hybrid DFT (HSE06) run on Ag2GaAlTe4 (110) [I-4, #82], Te termination above AgAl, from the bulk band edges finished: electron affinity χ = 3.90 eV
r2SCAN+rVV10 run on RbSb2 (20-1) [C2/m, #12], Sb termination above Sb and Rb, from the bulk band edges finished: electron affinity χ = 3.96 eV
DFT (r2SCAN) run on KAgF4 (potassium tetrafluoroargentate(III)) [I4/mcm, #140], (100) face, 2 F termination above KAg, from the bulk band edges finished: electron affinity χ = 6.34 eV
DFT (r2SCAN) run on CaAs2O6 (10-10) [P-31m, #162], 2 O termination above As, from the bulk band edges finished: electron affinity χ = 4.70 eV
r2SCAN+U run on K2NaMnO4 (001) [Fddd, #70], K termination above Na, from the bulk band edges finished: electron affinity χ = 1.16 eV
r2SCAN+rVV10 run on C6H4Cl2CuN2S (010) [P2_1/m, #11], Cl termination above Cu, from the bulk band edges finished: electron affinity χ = 5.62 eV
hybrid DFT (HSE06) run on FeSi-type RuGe (111), Ge termination above Ru, from the bulk band edges finished: electron affinity χ = 3.92 eV
hybrid DFT (HSE06) run on Sr2CdAs2 (100) [Cmc2_1, #36], Sr2CdAs2 termination above Sr2CdAs2, from the bulk band edges finished: electron affinity χ = 2.85 eV
hybrid DFT (HSE06) run on Zn2Ge3O8 (110) [P4_332, #212], half a plane of Ge2O4 termination above 2 O, from the bulk band edges finished: electron affinity χ = 4.62 eV
DFT (r2SCAN) run on Sr3Ti2O5F4 (101) [I4/mmm, #139], F termination above TiO, from the bulk band edges finished: electron affinity χ = 4.65 eV
hybrid DFT (HSE06) run on Be2GeSiN4 (102) [I-4, #82], Be2GeSiN4 termination above Be2GeSiN4, from the bulk band edges finished: electron affinity χ = 2.60 eV
DFT (r2SCAN) run on Cs3AlO3 (110) [P2_1/c, #14], Cs termination above Cs, O (out of CsO), CsO, Cs, AlO, O, AlO, Cs, O (out of CsO) and CsO, from the bulk band edges finished: electron affinity χ = -0.39 eV
hybrid DFT (HSE06) run on β-calcium tetraborate (010), 2 O termination above CaB2, from the bulk band edges finished: electron affinity χ = -0.35 eV
hybrid DFT (HSE06) run on olivine iron phosphate (110), O termination above O, P, half a plane of O, Fe, half a plane of O, O, O and P, from the bulk band edges finished: electron affinity χ = 7.50 eV
hybrid DFT (HSE06) run on WSeS (tungsten sulfoselenide) [P-6m2, #187], (0001) face, Se termination above W, from the bulk band edges finished: electron affinity χ = 4.13 eV
r2SCAN+rVV10 run on C8H10Cl2MnN4O2 (100) [C2/c, #15], H termination above C, from the bulk band edges finished: electron affinity χ = 2.99 eV
hybrid DFT (HSE06) run on AgZrO(AsO4) [C2/c], (110) surface, ending in Ag (out of AgAs) over O, As (out of AgAs) and O, from the bulk band edges finished: electron affinity χ = 3.45 eV
DFT (r2SCAN) run on CuAlTeSe (011) [I2_12_12_1, #24], Cu termination above Se, from the bulk band edges finished: electron affinity χ = 3.89 eV
DFT (r2SCAN) run on Y2Bi2O7 (001) [P2_1, #4], O termination above Bi, from the bulk band edges finished: electron affinity χ = 4.25 eV
DFT (r2SCAN) run on Bi2MgO6 [P42/mnm], (110) surface, ending in 3 O over Bi4Mg2O6, from the bulk band edges finished: electron affinity χ = 7.81 eV
hybrid DFT (HSE06) run on MnSO3·3H2O (10-1) [P2_1/c, #14], H (out of OH) termination above OH, OH, S, O (out of OH), H, O, Mn, OH2, O, O, OH2, Mn, O, H, OH, S, OH, OH, OH, OH, S, OH and H, from the bulk band edges finished: electron affinity χ = 0.58 eV
DFT (r2SCAN) run on BaZn(CN2)2 [Pbca], (010) surface, ending in N over Ba, from the bulk band edges finished: electron affinity χ = 0.68 eV
r2SCAN+rVV10 run on AlGeTe3 (10-13) [P-31m, #162], Te termination above Te, half a plane of Ge, Te, Al, Te and Te, from the bulk band edges finished: electron affinity χ = 4.19 eV
hybrid DFT (HSE06) run on Cu2ZnSnSe2S2 (100) [Fmm2, #42], ZnSnSe2 termination above Cu2S2, from the bulk band edges finished: electron affinity χ = 4.85 eV